Computed values

ordered Al0.5Ga0.5 (No. 63) by r²SCAN => atomic volume 18.2 A^3/atom
CdSnSSe (Pmm2), at 4 GPa by r²SCAN => electronic density of states near the Fermi level (within about 0.2 eV) 0.208 states/eV per atom
CuTa2W5 (No. 6), constrained to the TiTa2W5 lattice by HSE03 => electronic density of states near the Fermi level (within about 0.2 eV) 0.482 states/eV per atom
Ta4Ru2NiPdSn4 (No. 82) by GGA-PBEsol => atomic volume 18.9 A^3/atom
Kr (No. 225) by HSE06+D3 => calculated min. direct gap 8.651 eV, energy relative to hcp 0.05 meV atom⁻¹; vs measured: Kr (solid, Fm-3m): band gap 11.6 eV (single crystal)
V3Mn2ReCo3Pt3 (No. 2), (100) in-plane biaxial strain of +0.75% by r²SCAN (remark: doubtful) => magnetization M 0.60 μB/atom
CaInI3 (No. 160) by GGA-PBEsol (remark: without LO-TO splitting) => highest-frequency Γ mode without LO–TO splitting 178 cm⁻¹
Sn2SeSO10 (No. 5), P = 6 GPa by HSE06+BSE => electron–hole binding energy of the lowest direct excitonic state 0.876 eV, BSE refractive index at 589 nm 1.831
Ti4FeRh (No. 123) by PET-OMat-S (machine-learned potential) => frequency of the lowest Γ-point optical mode (negative values denote imaginary frequencies) 104.6 cm⁻¹
ZrS3 (No. 11), shear strain of +4.5% between the [001] and [010] directions by r2SCAN+D3(BJ) => calculated VBM–CBM gap 1.45 eV; vs measured: unstrained ZrS3 (ZrSe3 type, P21/m): optical gap 2.2 eV (optical absorption)
MgMnSe2 (P-4m2), +1% biaxial strain in the (001) plane by mTASK => hole eff. mass (directional harmonic avg.) 0.662 m_0, maximum site-projected spin moment 4.635 μ_B
VPd2Au (R-3m) by RPA@r2SCAN => formation enthalpy -0.16 eV per atom
Cs6BiSbTe6 (R3m) by GGA-PBEsol => atomic volume 45.8 A^3/atom
Ti5Zn3 (Cmmm) by HSE => electronic density of states near the Fermi level (within about 0.2 eV) 0.572 states/eV per atom
Ba2PtPdSi4 (No. 38) by MACE-MPA-0 (machine-learned potential) => frequency of the lowest Γ-point optical mode (negative values denote imaginary frequencies) 24.16 cm⁻¹
Rh4BiP3S4 (No. 146), P1-ordered, unlike-pair fraction 50% by HSE => energy relative to the ordered R3 structure -0.174 meV atom⁻¹